{"formula": "sapphire (Al2O3)", "case": "pair made of Ge substituting for Al and C substituting for O (GeAl–CO), charge +1, spin 1, about C1 symmetry, nucleus: Al with 5 O at 1.82 to 2.04 Å and 1 C at 2.11 Å, 2.11 Å from the atom with the most spin", "xc": "DFT-HSE06", "remark": "the isotropic part lacks core polarization", "smallest-magnitude principal value of the ²⁷Al hyperfine tensor [MHz]": 11.7, "intermediate-magnitude principal component of A(²⁷Al) [MHz]": 11.9, "principal ²⁷Al hyperfine coupling of largest magnitude [MHz]": 24.8}
{"formula": "w-AlN", "case": "pair made of interstitial H and Be substituting for Al (H_i–Be_Al), charge -1, spin 1/2, about Cs symmetry, nucleus: Al with 4 N at 1.90 to 1.92 Å and 1 H at 2.05 Å, 2.05 Å from the atom with the most spin", "xc": "DFT-HSE06", "remark": "this charge is never the stable one; the isotropic part lacks core polarization", "smallest-magnitude principal value of the ²⁷Al hyperfine tensor [MHz]": -9.75, "intermediate-magnitude principal component of A(²⁷Al) [MHz]": -14.6, "principal ²⁷Al hyperfine coupling of largest magnitude [MHz]": -14.6}